{"compound": "CuAu-ordered CuInS2", "space_group": "P-4m2, #115", "system": "-0.5% uniaxial strain along [110]", "method": "HSE06 hybrid DFT", "absorption edge at α = 10 μm⁻¹ [eV]": 2.898, "reflectivity at 589 nm [%]": 19.98, "real refractive index (589 nm)": 2.605, "extinction coefficient k at 589 nm": 0.164, "real refractive index (193 nm)": 2.423, "extinction coefficient k at 193 nm": 1.409, "experiment": "unstrained CuInS2 (chalcopyrite, I-42d): refractive index 2.6"}
{"compound": "Lu2NbVO8", "space_group": "C2, #5", "system": "at 4.5 GPa", "method": "CAM-B3LYP", "absorption edge at α = 10 μm⁻¹ [eV]": 7.556, "reflectivity at 589 nm [%]": 11.70, "real refractive index (589 nm)": 2.040, "extinction coefficient k at 589 nm": 0.000, "real refractive index (193 nm)": 2.360, "extinction coefficient k at 193 nm": 0.000}
{"compound": "Sn3HfS3Se5", "space_group": "P3m1, #156", "system": "+2% biaxial strain in the (0001) plane, other dimensions held", "method": "r2SCANh", "absorption edge at α = 10 μm⁻¹ [eV]": 2.479, "reflectivity at 589 nm [%]": 28.94, "real refractive index (589 nm)": 3.328, "extinction coefficient k at 589 nm": 0.052, "real refractive index (193 nm)": 2.443, "extinction coefficient k at 193 nm": 2.150}
{"compound": "SbGaO2Se", "space_group": "P4mm, #99", "system": "-1.5% biaxial strain in the (001) plane", "method": "HSE06 hybrid DFT", "absorption edge at α = 10 μm⁻¹ [eV]": 2.934, "reflectivity at 589 nm [%]": 24.23, "real refractive index (589 nm)": 2.938, "extinction coefficient k at 589 nm": 0.000, "real refractive index (193 nm)": 2.121, "extinction coefficient k at 193 nm": 2.061}
{"compound": "Pb2AlTaO6", "space_group": "Fm-3m, #225", "method": "HLE17", "absorption edge at α = 10 μm⁻¹ [eV]": 4.128, "reflectivity at 589 nm [%]": 18.30, "real refractive index (589 nm)": 2.495, "extinction coefficient k at 589 nm": 0.000, "real refractive index (193 nm)": 2.034, "extinction coefficient k at 193 nm": 1.469}
{"compound": "Mg2CuGaSe4", "space_group": "I-4", "system": "at 6 GPa", "method": "DD-r2SCANH", "absorption edge at α = 10 μm⁻¹ [eV]": 3.680, "reflectivity at 589 nm [%]": 17.52, "real refractive index (589 nm)": 2.440, "extinction coefficient k at 589 nm": 0.000, "real refractive index (193 nm)": 2.609, "extinction coefficient k at 193 nm": 1.258}
{"compound": "CsMg3ZnPAs2", "space_group": "Pmm2", "system": "-0.5% biaxial strain in the (010) plane", "method": "SCAN0", "absorption edge at α = 10 μm⁻¹ [eV]": 3.704, "reflectivity at 589 nm [%]": 20.84, "real refractive index (589 nm)": 2.680, "extinction coefficient k at 589 nm": 0.000, "real refractive index (193 nm)": 1.995, "extinction coefficient k at 193 nm": 2.504}
{"compound": "Ba3PbO4", "space_group": "Amm2, #38", "method": "SCAN", "absorption edge at α = 10 μm⁻¹ [eV]": 3.053, "reflectivity at 589 nm [%]": 17.07, "real refractive index (589 nm)": 2.408, "extinction coefficient k at 589 nm": 0.000, "real refractive index (193 nm)": 1.689, "extinction coefficient k at 193 nm": 0.834}
{"compound": "AgInTe2", "space_group": "Pmc2_1, #26", "method": "HSE06 hybrid DFT", "absorption edge at α = 10 μm⁻¹ [eV]": 2.238, "reflectivity at 589 nm [%]": 27.55, "real refractive index (589 nm)": 3.154, "extinction coefficient k at 589 nm": 0.397, "real refractive index (193 nm)": 1.594, "extinction coefficient k at 193 nm": 2.250, "experiment": "AgInTe2 (chalcopyrite, I-42d): refractive index 3.4"}
{"compound": "C4O6", "space_group": "P21/c", "method": "rVV10", "absorption edge at α = 10 μm⁻¹ [eV]": 3.732, "reflectivity at 589 nm [%]": 8.909, "real refractive index (589 nm)": 1.851, "extinction coefficient k at 589 nm": 0.000, "real refractive index (193 nm)": 1.829, "extinction coefficient k at 193 nm": 0.074}
{"compound": "NaSeO4", "space_group": "P-1", "method": "HSE06 hybrid DFT", "absorption edge at α = 10 μm⁻¹ [eV]": 6.513, "reflectivity at 589 nm [%]": 5.480, "real refractive index (589 nm)": 1.611, "extinction coefficient k at 589 nm": 0.000, "real refractive index (193 nm)": 2.013, "extinction coefficient k at 193 nm": 0.111}
{"compound": "chalcopyrite AgAlSe2", "method": "HSE06 hybrid DFT", "absorption edge at α = 10 μm⁻¹ [eV]": 3.907, "reflectivity at 589 nm [%]": 18.37, "real refractive index (589 nm)": 2.500, "extinction coefficient k at 589 nm": 0.000, "real refractive index (193 nm)": 2.433, "extinction coefficient k at 193 nm": 1.626, "experiment": "refractive index 2.47 (chalcopyrite)"}
{"compound": "Cd2As2O7", "space_group": "P-1", "method": "HSE06 hybrid DFT", "absorption edge at α = 10 μm⁻¹ [eV]": 5.301, "reflectivity at 589 nm [%]": 8.073, "real refractive index (589 nm)": 1.794, "extinction coefficient k at 589 nm": 0.000, "real refractive index (193 nm)": 2.096, "extinction coefficient k at 193 nm": 0.397}
{"compound": "H4GeNI3", "space_group": "R3, #146", "method": "HSE06+D3", "absorption edge at α = 10 μm⁻¹ [eV]": 2.855, "reflectivity at 589 nm [%]": 17.02, "real refractive index (589 nm)": 2.404, "extinction coefficient k at 589 nm": 0.006, "real refractive index (193 nm)": 1.780, "extinction coefficient k at 193 nm": 0.958}
{"compound": "SeO2", "space_group": "Pmc2_1, #26", "system": "+0.75% biaxial strain in the (100) plane", "method": "HSE06+D3", "absorption edge at α = 10 μm⁻¹ [eV]": 5.688, "reflectivity at 589 nm [%]": 9.678, "real refractive index (589 nm)": 1.903, "extinction coefficient k at 589 nm": 0.000, "real refractive index (193 nm)": 2.379, "extinction coefficient k at 193 nm": 0.889, "experiment": "unstrained SeO2 (P42/mbc): refractive index 1.76 (at 589 nm)"}
{"compound": "wurtzite-stannite Cu2ZnSnS4", "method": "r2SCAN meta-GGA", "absorption edge at α = 10 μm⁻¹ [eV]": 1.878, "reflectivity at 589 nm [%]": 26.18, "real refractive index (589 nm)": 2.942, "extinction coefficient k at 589 nm": 0.634, "real refractive index (193 nm)": 2.428, "extinction coefficient k at 193 nm": 1.637, "experiment": "Cu2ZnSnS4 (I-4): refractive index 2.694 (at 1549.8 nm, 300 K, spectroscopic ellipsometry)"}
{"compound": "Ca2Bi2O7", "space_group": "C2/m, #12", "method": "DFT (PBEsol)", "absorption edge at α = 10 μm⁻¹ [eV]": 1.728, "reflectivity at 589 nm [%]": 22.94, "real refractive index (589 nm)": 2.338, "extinction coefficient k at 589 nm": 0.997, "real refractive index (193 nm)": 2.192, "extinction coefficient k at 193 nm": 0.521}
{"compound": "CuHg2AlTe4", "space_group": "Pmn2_1, #31", "method": "evGW@r2SCAN", "absorption edge at α = 10 μm⁻¹ [eV]": 1.961, "reflectivity at 589 nm [%]": 37.73, "real refractive index (589 nm)": 3.995, "extinction coefficient k at 589 nm": 0.843, "real refractive index (193 nm)": 1.592, "extinction coefficient k at 193 nm": 2.087}
{"compound": "Zr2Pt2S3Se5", "space_group": "Pm, #6", "method": "r2SCAN+rVV10", "absorption edge at α = 10 μm⁻¹ [eV]": 1.508, "reflectivity at 589 nm [%]": 50.28, "real refractive index (589 nm)": 4.560, "extinction coefficient k at 589 nm": 2.403, "real refractive index (193 nm)": 1.978, "extinction coefficient k at 193 nm": 1.862}
{"compound": "InSeO3F", "space_group": "P-1, #2", "system": "on the lattice of ScSeO3F", "method": "MN15", "absorption edge at α = 10 μm⁻¹ [eV]": 7.122, "reflectivity at 589 nm [%]": 7.448, "real refractive index (589 nm)": 1.751, "extinction coefficient k at 589 nm": 0.000, "real refractive index (193 nm)": 2.090, "extinction coefficient k at 193 nm": 0.000}
{"compound": "InLuGe2O7", "space_group": "C2/m", "method": "HSE06 hybrid DFT", "absorption edge at α = 10 μm⁻¹ [eV]": 5.720, "reflectivity at 589 nm [%]": 8.937, "real refractive index (589 nm)": 1.853, "extinction coefficient k at 589 nm": 0.000, "real refractive index (193 nm)": 2.187, "extinction coefficient k at 193 nm": 0.269}
{"compound": "tetragonal SrSnO3", "space_group": "I4/mcm, #140", "system": "at 6 GPa", "method": "DFT-LDA", "absorption edge at α = 10 μm⁻¹ [eV]": 3.934, "reflectivity at 589 nm [%]": 13.19, "real refractive index (589 nm)": 2.140, "extinction coefficient k at 589 nm": 0.000, "real refractive index (193 nm)": 2.644, "extinction coefficient k at 193 nm": 0.535}
{"compound": "MgLi2SiSe4", "space_group": "I-42m, #121", "method": "DFT (PBEsol)", "absorption edge at α = 10 μm⁻¹ [eV]": 3.217, "reflectivity at 589 nm [%]": 19.85, "real refractive index (589 nm)": 2.607, "extinction coefficient k at 589 nm": 0.000, "real refractive index (193 nm)": 2.457, "extinction coefficient k at 193 nm": 1.877}
{"compound": "TiZr2S5Se", "space_group": "Cm, #8", "system": "-2.25% biaxial strain in the (001) plane", "method": "rev-vdW-DF2", "absorption edge at α = 10 μm⁻¹ [eV]": 1.137, "reflectivity at 589 nm [%]": 44.82, "real refractive index (589 nm)": 3.444, "extinction coefficient k at 589 nm": 2.284, "real refractive index (193 nm)": 1.661, "extinction coefficient k at 193 nm": 1.993}